According to r2SCAN+rVV10, BH₃ adsorbed on the amorphous HfO₂ surface carrying 6.7 OH per square nanometre (coverage 0.84 per nm², intact) (remark: one small patch, and a learned potential made the glass) has a shortest interfacial H-Hf bond, adsorbate H to substrate Hf of 2.23 angstrom, a shortest interfacial B-O bond, adsorbate B to substrate O of 1.51 angstrom and a largest B-H bond length change, adsorbed minus free molecule of 0.055 angstrom.